Nb2O5 glass, reaction Nb-O + HF → Nb-F + H-O of one molecule with one Nb-O bond, one scissile bond of 1.79 Å selected for a low-lying transition state, with 6 O around the target Nb and 2 Nb around the leaving O, whose other bond is at 144° to it | r²SCAN on r²SCAN+rVV10 geometries (remark: the same calculation in r2SCAN+rVV10 missed its lab check on reaction energies; a learned potential made the glass; other bonds change too; the search is unsure in glasses with a metal; the molecule falls apart with no barrier; the attacked bond doesn't fully break) | energy change on reaction, starting from the free gas and the gas-free glass (negative when favoured) -0.81 eV
reaction (Cp)* → cyclo[CCHCHCHCH]* + H* on Si-terminated NiSi2(111) precovered with 5.2 CH3 per nm², slab cell with a surface area of 1.15 nm² | r²SCAN+rVV10//rev-vdW-DF2 (remark: not checked against measurements) | reaction energy with each species adsorbed separately -0.16 eV
amorphous SiO2 with a surface OH concentration of 4.1 per nm², reaction O-H* + O-Co(iPr-amd)* → (O)2Co* + HiPr-amd (later ligand exchange; following O-H* + Co(iPr-amd)2 → O-Co(iPr-amd)* + HiPr-amd; the grafted Co is bonded to one O of the surface; iPr-amd = N,N'-diisopropylacetamidinato), in-plane supercell area 1.45 nm² | ωB97M-V//r²SCAN+rVV10 (remark: not checked against measurements; its electronic state is in doubt; one patch of a glass that a learned potential made; the initial surface has a lower form; the reference surface isn't in its lowest form) | E_rxn to the isolated products, best site sampled 0.86 eV
H-ended Ge(111), one H bonded to each top-layer Ge atom, reaction Ge-H* + WF6 → Ge-WF5* + HF (ligand exchange on a hydrogen-ended surface), in-plane supercell area 1.25 nm² | HSE06-D3(BJ)//r²SCAN+rVV10 with a ωB97M-V cluster correction (remark: not checked against measurements) | ΔE_rxn from the separated reactants to the separated products 0.70 eV | energy of the adsorbed products relative to the separated reactants, before desorption 0.61 eV | product desorption energy 0.09 eV
the reaction H2O* + Cl* → HCl* + OH* on Ni/Si-terminated NiSi(010) (axes b < a < c) | r²SCAN+rVV10//rev-vdW-DF2 (remark: not checked against measurements) | reaction energy with each species adsorbed separately 0.60 eV
the reaction TiCpNCl3* → TiCpCl3* + N* on N/Ti-terminated TiN(100) | rev-vdW-DF2 (remark: this method puts whole depositions too far uphill; an adsorbed state has a lower form, perhaps behind a barrier) | reaction energy with each species adsorbed separately 2.40 eV
HCOOH* → CHOH* + O* on Ru(0001) at a MeCp precoverage of 1.9 nm⁻², slab cell with a surface area of 1.59 nm² | optB88-vdW//rev-vdW-DF2 (remark: not checked against measurements; an adsorbed state may be short-lived) | reaction energy with each species adsorbed separately -0.50 eV
*WBr5 + *B → *WBr4 + *BBr on W(110) | RPBE//rev-vdW-DF2 (remark: this method puts whole depositions too far uphill) | reaction energy with each species adsorbed separately -0.49 eV
GeS2 glass, reaction S-S + H2O → S-OH + H-S of one molecule with one S-S bond, scissile homonuclear S–S bond of 2.06 Å, picked for low TS energy, attacked S bound to 1 S and 1 Ge, leaving S bound to 1 S and 1 Ge at an angle of 100° to the bond | rev-vdW-DF2 on r²SCAN+rVV10 geometries (remark: the same calculation in r2SCAN+rVV10 missed its lab check on reaction energies; a learned potential made the glass) | energy change on reaction, starting from the free gas and the gas-free glass (negative when favoured) 0.92 eV
the reaction Hf(CH3O)(MeCp)2* → Hf(MeCp)2* + CH3O* on Si-terminated HfSi(210) (axes b < c < a) | optB88-vdW//rev-vdW-DF2 (remark: this method puts whole depositions too far uphill) | reaction energy with each species adsorbed separately 0.97 eV
reaction SiHCl3* → SiHCl2* + Cl* on Ru/Si-terminated CsCl-type RuSi(110) with 16.5 Ru per nm² preadsorbed, slab cell with a surface area of 0.97 nm² | r²SCAN+rVV10//rev-vdW-DF2 (remark: not checked against measurements; the program warned about an electronic state; an adsorbed state may be short-lived; it may split as it lands; the surface itself rearranges) | reaction energy with each species adsorbed separately -2.96 eV
reaction HfH(NH2)(Cp)* → Hf(NH2)(Cp)* + H* on Hf/N-terminated HfN(100) | r²SCAN+rVV10//rev-vdW-DF2 (remark: this method puts whole depositions too far uphill) | reaction energy with each species adsorbed separately 0.50 eV